- NaInSe$_{2}$ (space group R-3m): DFT (r2SCAN) field gradient Vzz (Na) -0.179 ×10²¹ V/m², field gradient's asymmetry (Na) 0.00, quadrupole coupling size (Na) 0.450 MHz, highest NQR line (Na) 0.225 MHz, field gradient Vzz (In) 0.65 ×10²¹ V/m², field gradient's asymmetry (In) 0.00
- Ca$_{2}$CeO$_{4}$ (space group Pbam): DFT (r2SCAN) electron density of states mass 24 m_e, effective density of conduction states at 300 K 2.9e+21 per cm³, distance to the next conduction band 0.00 eV, hole mass 4.3 m_e, hole density of states mass 4.9 m_e, effective density of valence states at 300 K 2.7e+20 per cm³
- AlS (space group R-3m): r2SCAN + spin-orbit coupling r2SCAN gap with the coupling 1.69 eV
- Y8GeP3S4 (space group R-3m): DFT (r2SCAN) permittivity at 633 nm (ε1) 3.7, permittivity at 633 nm (ε2) 4.7